First-principles data

Task: estimate the DFT-HSE06 result for KZnPO4 [Pna21].
Answer: theoretical direct band gap 6.06 eV and bandgap calculated with spin–orbit coupling (SOC) 6.04 eV

Task: estimate the DFT-r2SCAN result for Be2PH [Pm].
Answer: enthalpy of formation -0.23 eV/atom

Task: estimate the DFT-r2SCAN result for Ca3PdSn5 [P-62m].
Answer: interband part of Im ε(ω) at a photon energy of 0.5 eV 46, interband part of Im ε(ω) at a photon energy of 0.75 eV 24, interband part of Im ε(ω) at a photon energy of 1 eV 26, interband part of Im ε(ω) at a photon energy of 1.25 eV 29, interband part of Im ε(ω) at a photon energy of 1.5 eV 28 and interband part of Im ε(ω) at a photon energy of 2 eV 21

Q: What does r²SCAN+rVV10 give for Rb2TiI2Cl4 [#139]?
A: The me* (DOS) is 7.4 m_0, the effective density of states in the conduction band at 300 K is 5e+20 cm^-3, the energy separation to the next conduction band is 0.00 eV, the effective mass of holes is 1.5 m_0, the mdh* is 2.9 m_0 and the Nv at 300 K is 1.2e+20 cm^-3.

Task: estimate the DFT-HSE06 result for ScHCl [#166].
Answer: theoretical band gap 0.00 eV

Task: estimate the r²SCAN shifted to the HSE06 gap result for K2La(NO3)5·2H2O [#43].
Answer: n(0) 1.59, high-frequency dielectric constant ε∞ 2.52, refractive index at a wavelength of 589 nm 1.61, Δn(λ → ∞) 0.085, birefringence value (Δn) at λ = 589 nm 0.091 and Abbe number Vd 42
Experiment gives it a refractive index of 1.4857 (single crystal, at 1050 nm, least principal value).

Q: What does DFT-r2SCAN give for MnIrPtGa [#119]?
A: The principal component of the electric field gradient at the manganese site is -2.09 ×10²¹ V/m², the Mn quadrupolar asymmetry parameter ηQ is 0.00, the magnitude of CQ(Mn) is 16.7 MHz, the highest Mn NQR frequency is 5.00 MHz, the principal component of the electric field gradient at the gallium site is -0.49 ×10²¹ V/m² and the Ga quadrupolar asymmetry parameter ηQ is 0.00.

Task: estimate the r²SCAN+rVV10 result for GaI2 [C2/m].
Answer: ΔE_hull 0.0 meV/atom, cohesive energy of the solid 2.48 eV/atom, mass density 4.40 g/cc and formation energy with SOC -0.486 eV/atom

Q: What does DFT-r2SCAN give for Sr4InSi3 [#25]?
A: The mean atomic volume is 29.9 Å³ per atom.

Q: What does DFT-r2SCAN give for BaSrPdAg [#38]?
A: The 11 component of the elastic stiffness tensor in Voigt notation is 49.7 GPa, the 12 component of the elastic stiffness tensor in Voigt notation is 26.0 GPa, the 13 component of the elastic stiffness tensor in Voigt notation is 25.7 GPa, the 22 component of the elastic stiffness tensor in Voigt notation is 48.7 GPa, the 23 component of the elastic stiffness tensor in Voigt notation is 19.7 GPa and the 33 component of the elastic stiffness tensor in Voigt notation is 46.1 GPa.

Q: What does DFT-r2SCAN give for SrLa2In9 [#123]?
A: The La 5d PDOS per atom integrated over occupied states is 2.5, the occupied La 5d band centre relative to EF is -2.08 eV, the La 4f PDOS per atom integrated over occupied states is 0.1, the occupied La 4f band centre relative to EF is -1.19 eV, the In 5s PDOS per atom integrated over occupied states is 1.2 and the occupied In 5s band centre relative to EF is -5.06 eV.

Task: estimate the DFT-r2SCAN result for Ba2CaAu4Ge3 [#115].
Answer: unscreened Drude ħω_p 3.27 eV, minimum Drude plasma frequency over polarization directions 2.76 eV, lowest plasmon energy 11.77 eV, solar absorptance at zero transmittance 46 %, T_lum (film thickness 10 nm) 24 % and bandwidth of hyperbolic dispersion 0.00 eV

Task: estimate the DFT-r2SCAN result for Sr2AgSn6 [#38].
Answer: bulk elastic modulus 43 GPa

Task: estimate the DFT-r2SCAN result for Sr3CaCl4F4 [P4mm].
Answer: Ca–F nearest-neighbor distance 2.39 Å, Sr–F nearest-neighbor distance 2.47 Å, Ca–Cl nearest-neighbor distance 3.01 Å and Sr–Cl nearest-neighbor distance 3.05 Å

Q: What does DFT-r2SCAN give for NiPtZn2 [#123]?
A: The CIELAB lightness is 81, the CIELAB red-green coordinate a* is 1, the CIELAB yellow-blue coordinate b* is 4 and the CIE 1976 a,b chroma is 4.

Task: estimate the DFT-r2SCAN result for ZnCN2 (zinc carbodiimide) [#122].
Answer: principal component of the electric field gradient at the zinc site -2.67 ×10²¹ V/m², Zn quadrupolar asymmetry parameter ηQ 0.85, magnitude of CQ(Zn) 7.86 MHz, highest Zn NQR frequency 2.13 MHz, principal component of the electric field gradient at the carbon site -4.09 ×10²¹ V/m² and C quadrupolar asymmetry parameter ηQ 0.04

Q: What does DFT-r2SCAN give for NaInSn [#186]?
A: The bandgap calculated with spin–orbit coupling (SOC) is 0.00 eV.

Task: estimate the DFT-r2SCAN result for cubic perovskite barium metagermanate.
Answer: mean atomic volume 12.0 Å³ per atom

Task: estimate the r²SCAN+U result for CdCr2SnO6 [#146].
Answer: CBM effective mass 0.46 m_0

Q: What does DFT-r2SCAN give for Sr5Ga6 [#65]?
A: The shortest Ga–Ga bond length is 2.50 Å and the Sr–Ga nearest-neighbor distance is 3.31 Å.

Task: estimate the r²SCAN+rVV10 shifted to the HSE06 gap result for C7H6BrCl [#33].
Answer: direct absorption onset at α = 1 μm⁻¹ 4.56 eV, theoretical excess of the optical onset over the energy gap 0.05 eV, direct absorption onset at α = 10 μm⁻¹ 4.62 eV, direct contribution to the absorption coefficient at 589 nm 0.00 per μm and ideal PCE at 0.5 μm absorber thickness (direct transitions only) 0.0 %

Task: estimate the DFT-r2SCAN result for Mg2Cu3Ga4 [#69].
Answer: small-sphere absorption in water over the 400–700 nm range 8.5 μm²/μm³ and small-sphere absorption in water over the 700–1350 nm range 2.5 μm²/μm³

Q: What does r²SCAN+rVV10 give for CsK2TaTe4 [#121]?
A: The magnitude of CQ(K) is 3.27 MHz, the highest K NQR frequency is 1.66 MHz, the principal component of the electric field gradient at the tantalum site is 0.078 ×10²¹ V/m², the Ta quadrupolar asymmetry parameter ηQ is 0.00, the magnitude of CQ(Ta) is 5.98 MHz and the highest Ta NQR frequency is 1.28 MHz.

Q: What does DFT-r2SCAN give for HfTaW14 [#65]?
A: The ⟨q_Bader⟩(Hf) is 1.27 e, the ⟨q_Bader⟩(Ta) is 0.74 e and the ⟨q_Bader⟩(W) is -0.14 e.